First-principles data

crystal	symmetry	case	method	remark	result	experiment
sodium silicide	C2/c	(001) biaxial strain, ε∥ = +2.4%, ε⊥ = 0	PBEsol	-	hole effective mass (harmonic mean over directions) 0.729 m_e; E_strain 2.440 meV atom⁻¹; mean in-plane stress σ∥ (positive = tensile) 1.001 GPa	-
Ba1 Cd2 P2	P-3m1	+1% (11-20) biaxial strain	PBEsol	-	hole effective mass (harmonic mean over directions) 0.137 m_e	-
chalcopyrite lithium gallium telluride	-	-	GLLB-SC	-	hole effective mass (harmonic mean over directions) 0.378 m_e	-
ZrPbS4	P3m1	-	rev-vdW-DF2	doubtful: the gap is so narrow that the bands may be inverted	hole effective mass (harmonic mean over directions) 0.793 m_e	-
ordered In₀.₅Ga₀.₅S	-	atomically thin sheet, ε_biax = +1% in plane	WC	doubtful	hole effective mass (harmonic mean over directions) 3.015 m_e	-
Mg3 S5 Se1 Zn3	P3m1	-	GLLB-SC	-	hole effective mass (harmonic mean over directions) 0.483 m_e	-
LiAuRe2O8	I-4	-	PBE	doubtful	hole effective mass (harmonic mean over directions) 2.001 m_e	-
Ge1 Hf1 O8 Sn2	Cmm2	ε = +3% along [100], all other strain components zero	LDA	-	hole effective mass (harmonic mean over directions) 1.573 m_e; σ_uniaxial (tensile > 0) 11.79 GPa	-
α-cesium lead iodide	Pm-3m	-	PBEsol	-	hole effective mass (harmonic mean over directions) 0.115 m_e	-
3C-silicon carbide	F-43m	+1% (001) biaxial strain	PBEsol	-	hole effective mass (harmonic mean over directions) 0.536 m_e; E_strain 2.684 meV atom⁻¹; mean in-plane stress σ∥ (positive = tensile) 4.153 GPa	unstrained SiC (3C, F-43m): hole mass = 0.45 m_e
ordered Sc₀.₆Al₀.₄N	Immm	-0.5% (001) biaxial strain	PBEsol	-	hole effective mass (harmonic mean over directions) 0.395 m_e; E_strain 0.904 meV atom⁻¹; mean in-plane stress σ∥ (positive = tensile) -2.625 GPa	-
Na2Zr3Cl8	R3m	-	PBEsol	-	hole effective mass (harmonic mean over directions) 2.231 m_e	-
Cd1 Se1 Te1 Zn1	P3m1	-	LDA	-	hole effective mass (harmonic mean over directions) 0.184 m_e	-
gallium telluride	-	atomically thin sheet	PBEsol	-	hole effective mass (harmonic mean over directions) 2.220 m_e	-
yttrium oxide	Ia-3	constrained to the In₂O₃ lattice	mBJ	-	hole effective mass (harmonic mean over directions) 2.886 m_e	-
Hf2 S6 Ti1	P-3m1	-	r2SCAN	-	hole effective mass (harmonic mean over directions) 0.564 m_e	-
Ge2 N2 O1	Imm2	uniaxial strain ε = -3% along [010]	PBE+D3	doubtful	hole effective mass (harmonic mean over directions) 1.422 m_e	-
AgH4AsO4	P2/m	-	PBE+D3(BJ)	-	hole effective mass (harmonic mean over directions) 1.394 m_e	-
Ag1 Bi1 Cs2 F6	Fm-3m	-	PBEsol+D3(BJ)	-	hole effective mass (harmonic mean over directions) 0.762 m_e	-
aluminum tantalate	Cmc2₁	(001) biaxial strain, ε∥ = +2.25%, ε⊥ = 0	PBEsol	doubtful	hole effective mass (harmonic mean over directions) 1.192 m_e	-
YTaO4	P-4m2	-	LDA	-	hole effective mass (harmonic mean over directions) 1.326 m_e	-
Cu5 Na3 O4	Cm	-	PBE+D3(BJ)	-	hole effective mass (harmonic mean over directions) 0.958 m_e	-
ordered Ge₁.₅Si₁.₅N₄	Imm2	under +2.25% shear between [001] and [010]	PBE	-	hole effective mass (harmonic mean over directions) 0.785 m_e; E_strain 3.828 meV atom⁻¹; shear stress σs 5.851 GPa	-
ordered Ge₀.₅Si₀.₅O₂	P321	pressure: 6 GPa	SCAN	-	hole effective mass (harmonic mean over directions) 1.756 m_e	-